| Formula | System | Functional | net Bader charge of the reacting C atom at the TS [e] | net Bader charge of the reacting H atom at the TS [e] |
|---|---|---|---|---|
| bare Ru(0001) | reaction HfCp2Me2 → C12H15Hf* + H* (by C-H scission; HfCp2Me2 = bis(cyclopentadienyl)dimethylhafnium), 1.01 nm² cell | r²SCAN+rVV10 | -0.35 | -0.02 |